1. Ni2Si (space group Pnma), randomly placed Si vacancies, 6.2 per 100 lattice sites, or 19% of the Si sites: DFT (PBEsol) typical nearest-neighbor distance d(Si–Si) 3.06 Å, typical shortest Si–Ni distance for each Si atom 2.27 Å, typical nearest-neighbor distance d(Ni–Ni) 2.47 Å
2. rhodium silicide (space group Pnma), randomly distributed Rh_Si substitutional defects, 3.0 defects per 100 lattice sites, i.e. 6% of the Si sublattice: DFT (PBEsol) (remark: a cell changed shape, which a film might not allow) typical nearest-neighbor distance d(Si–Si) 2.65 Å, typical shortest Si–Rh distance for each Si atom 2.39 Å, typical nearest-neighbor distance d(Rh–Rh) 2.82 Å
3. tantalum nitride (space group P-6m2), randomly distributed Si_Ta substitutional defects, 2.9 defects per 100 lattice sites, i.e. 6% of the Ta sublattice: DFT (PBEsol) typical nearest-neighbor distance d(Si–Si) 4.50 Å, typical shortest Si–Ta distance for each Si atom 2.65 Å, typical shortest Si–N distance for each Si atom 2.02 Å, typical nearest-neighbor distance d(Ta–Ta) 2.87 Å, typical shortest Ta–N distance for each Ta atom 2.18 Å, typical nearest-neighbor distance d(N–N) 2.84 Å
4. platinum silicide (space group Pnma), randomly distributed Si vacancies, 3.0 defects per 100 lattice sites, i.e. 6% of the Si sublattice: DFT (PBEsol) (remark: the perfect host distorts too) typical nearest-neighbor distance d(Si–Si) 2.83 Å, typical shortest Si–Pt distance for each Si atom 2.41 Å, typical nearest-neighbor distance d(Pt–Pt) 2.83 Å
5. ruthenium (space group P63/mmc), randomly distributed Si_Ru substitutional defects, concentration of 3.1 per 100 host sites: DFT (PBEsol) typical nearest-neighbor distance d(Si–Si) 3.74 Å, typical shortest Si–Ru distance for each Si atom 2.60 Å, typical nearest-neighbor distance d(Ru–Ru) 2.61 Å
6. Ru2Si (space group Pnma), randomly placed Si vacancies, 6.2 per 100 lattice sites, or 19% of the Si sites: DFT (PBEsol) (remark: many defects may have changed form on relaxing; a cell changed shape, which a film might not allow; not fully relaxed) typical nearest-neighbor distance d(Si–Si) 3.16 Å, typical shortest Si–Ru distance for each Si atom 2.38 Å, typical nearest-neighbor distance d(Ru–Ru) 2.61 Å
7. iridium monosilicide (space group Pnma), randomly distributed Ir_Si substitutional defects, 12.0 defects per 100 lattice sites, i.e. 24% of the Si sublattice: DFT (PBEsol) (remark: many defects may have changed form on relaxing; a cell changed shape, which a film might not allow) typical nearest-neighbor distance d(Si–Si) 2.73 Å, typical shortest Si–Ir distance for each Si atom 2.38 Å, typical nearest-neighbor distance d(Ir–Ir) 2.60 Å
8. HfSi (space group Pnma), randomly placed Hf atoms on Si sites, 6.2 per 100 lattice sites, or 12% of the Si sites: DFT (PBEsol) typical nearest-neighbor distance d(Si–Si) 2.47 Å, typical shortest Si–Hf distance for each Si atom 2.67 Å, typical nearest-neighbor distance d(Hf–Hf) 2.94 Å
9. HfN (space group Fm-3m), randomly placed Si atoms on Hf sites, 12.0 per 100 lattice sites, or 24% of the Hf sites: DFT (PBEsol) (remark: the lattice partly rebuilt itself on relaxing; not fully relaxed) typical nearest-neighbor distance d(Si–Si) 2.83 Å, typical shortest Si–Hf distance for each Si atom 2.88 Å, typical shortest Si–N distance for each Si atom 1.79 Å, typical nearest-neighbor distance d(Hf–Hf) 3.04 Å, typical shortest Hf–N distance for each Hf atom 2.19 Å, typical nearest-neighbor distance d(N–N) 2.74 Å